First-principles data

Hg3SeTe2 (P3m1)
functional: DFT (PBEsol)
lattice constant a: 4.521 Å
c-axis length: 11.06 Å
calculated density: 7.938 g/cc
mean NN distance: 2.739 Å
minimum nearest-neighbour distance: 2.659 Å